Simulation summary

The (100) surface of CsCuF3 (I4/mcm) (6.5 Å film) was studied in PBEsol (remark: doubtful), where its density of electronic states g(E) within roughly 0.2 eV on either side of the Fermi level equals 0.217 states/eV per atom.
Within TASK, Al2Ga3PAs4 (Cm, #8) is found to have a calculated maximum gap around the Fermi energy of 2.248 eV and a calculated E_gap (HOMO-LUMO) of 2.248 eV.
Within PBEsol, the Al2Au2Y (100) surface (I4/mmm, #139) (film thickness 8.2 Å) (remark: doubtful) is found to have a density of electronic states g(E) within roughly 0.2 eV on either side of the Fermi level of 0.571 states/eV per atom.
Within PET-MAD-S 1.6 (machine-learned potential), Ag2Ba8AsP (C2/m, #12) is found to have a Hill-averaged shear modulus GH of 8.77 GPa, an aggregate Young's modulus Y (VRH) of 22.20 GPa, a highest Gamma-point phonon wavenumber of the calculated cell of 202.4 cm-1, a mixing energy relative to Ba4AgP and Ba4AgAs in the P2/m structure of -0.258 meV/atom, a Voigt-Reuss-Hill Poisson ratio ν_VRH of 0.265 and a longitudinal wave speed cL in a polycrystal of 2.655 km s⁻¹.
Sc3RhNi2 (P4/mmm) was studied in r2SCAN, where its density of electronic states g(E) within roughly 0.2 eV on either side of the Fermi level equals 0.510 states/eV per atom.
brannerite Ti2UO6 was studied in PBEsol+SOC (remark: doubtful), where its density of electronic states g(E) within roughly 0.2 eV on either side of the Fermi level equals 0.775 states/eV per atom.
Within r2SCAN+SOC, an Y_Mo center in D019 Ir3Mo (substituted fraction x = 1/6) is found to have a substitution energy of -0.5 eV.
A Ge_Tl center in TlLi3 (Fm-3m, #225) (substituted fraction x = 1/8) was studied in PBEsol, where its substitution energy equals -0.3 eV.
A Mo_Zr center in Cu4ZrMg3 (R-3m, #166) (substituted fraction x = 1/4) was studied in BEEF-vdW (remark: doubtful: it includes the strain energy of another functional's geometry), where its substitution energy equals 1.6 eV.
Within r2SCAN+D3(BJ), a Ti_Sc center (4-fold site) in Sc2I3 (C2/m, #12) (25% Ti substitution) is found to have a net spin magnetization integrated over the cell of 1 μ_B and a largest local spin magnetic moment μ_spin of 0.957 μ_B.
Within HSE06, a Se_S center (next to 3 Ba, 2 Ca and 1 Sr) in CaSrBa2S4 (P2/m, #10) (12.5% Se substitution) is found to have a lattice parameter a of 7.552 angstrom, a unit-cell parameter b of 4.356 angstrom, a c of 7.579 angstrom, a mean dopant–neighbour distance over the 6 closest atoms of 3.125 angstrom and a volume change per atom of 1.430 %.
A B_i[0] center in InZr3C (Pm-3m, #221) (40 atoms/cell) was studied in r2SCAN, where its density of electronic states g(E) within roughly 0.4 eV on either side of the Fermi level equals 0.480 states/eV per atom.
Within PBEsol, FeTiAs (P-62m, #189) is found to have a density of electronic states g(E) within roughly 0.4 eV on either side of the Fermi level of 0.822 states/eV per atom.
A Li_i[0] center in Bi2YLa (R-3m, #166) (28-atom supercell, referenced to the pure elements) was studied in r2SCAN, where its E_form equals 0.0 eV.
Within SevenNet-0+D3(BJ) (machine-learned potential), SiSbSe3 (R-3, #148) is found to have a bulk modulus of 25 GPa.
Within LDA, the Sn2NiMg (100) surface (Cmmm, #65) (film thickness 9.2 Å) is found to have a work function Φ of 4.3 eV.
Ca3SbBr3 (Pm-3m, #221) was studied in PBEsol, where its lattice parameter a equals 6.029 angstrom.
Within PET-OMat-S (machine-learned potential), IrPt3Ni3 (R-3) is found to have a lowest optical phonon frequency at Γ (imaginary shown as negative) of 92.33 cm-1.
the AgFeY3 (010) surface (P21/m, #11) (film thickness 5.7 Å) was studied in HSE06, where its density of electronic states g(E) within roughly 0.2 eV on either side of the Fermi level equals 0.668 states/eV per atom.
Within PBEsol, an As_Si center (next to 1 C) in Si3C (P-3m1, #164) (16.7% As substitution) is found to have a density of electronic states g(E) within roughly 0.4 eV on either side of the Fermi level of 0.181 states/eV per atom.
A C_i[0] center in Zr8NO3 (C2/m, #12) (36-atom supercell, referenced to the pure elements) was studied in r2SCAN+D3(BJ)-ATM, where its E_form equals -1.4 eV.
Within r2SCAN+SOC, the PdRh2Ti3 (110) surface (P4/mmm, #123) (film thickness 4.1 Å) (remark: doubtful: it includes the strain energy of another functional's geometry) is found to have a surface energy of 1.9 J/m^2.
The (001) surface of Ag2S (P212121) (3.5 Å film) was studied in r2SCAN, where its surface energy equals 0.4 J/m^2.
Within WC, yavapaiite-type ZrBaP2O8 is found to have a calculated maximum gap around the Fermi energy of 4.213 eV and a calculated E_gap (HOMO-LUMO) of 4.213 eV.